{"formula": "ordered Mg₀.₅Hg₀.₅SnP₂", "sg": "I4̄, no. 82", "case": "+1.6% uniaxial strain along [001], other dimensions held", "xc": "r²SCAN", "remark": "without LO-TO splitting", "highest zone-center phonon [cm⁻¹]": 358}